Simulation summary

We ran r2SCAN on silver gold fluoride (AgAu2F8) (#14) and found that its Ag 4d orbital occupancy per atom is 9.3, its occupied Ag 4d band center relative to the valence band maximum is -2.25 eV, its Au 5d orbital occupancy per atom is 8.6, its occupied Au 5d band center relative to the valence band maximum is -2.95 eV, its F 2p orbital occupancy per atom is 5.6 and its occupied F 2p band center relative to the valence band maximum is -3.26 eV.
We ran r2SCAN+rVV10 on sodium lanthanum bismuth sulfide (Na4La3BiS8) (#166) and found that its La 5d orbital occupancy per atom is 1.8, its La 4f orbital occupancy per atom is 0.2, its occupied La 4f band center relative to the valence band maximum is -0.92 eV, its Bi 6s orbital occupancy per atom is 2.0, its occupied Bi 6s band center relative to the valence band maximum is -9.41 eV and its Bi 6p orbital occupancy per atom is 2.1.
When La3CuSn3 (C2/m) is calculated with r2SCAN, the La 5d orbital occupancy per atom is 2.2, the La 5d-band center vs. E_F (occupied states) is -1.77 eV, the La 4f orbital occupancy per atom is 0.1, the La 4f-band center vs. E_F (occupied states) is -1.43 eV, the Cu 3d orbital occupancy per atom is 9.7 and the Cu 3d-band center vs. E_F (occupied states) is -3.05 eV.
We ran r2SCAN on scandium indium sulfide (Sc2InS) (#166) and found that its Sc 3d orbital occupancy per atom is 1.9, its Sc 3d-band center vs. E_F (occupied states) is -2.40 eV, its In 5s orbital occupancy per atom is 1.3, its In 5s-band center vs. E_F (occupied states) is -5.36 eV, its In 5p orbital occupancy per atom is 2.4 and its In 5p-band center vs. E_F (occupied states) is -2.04 eV.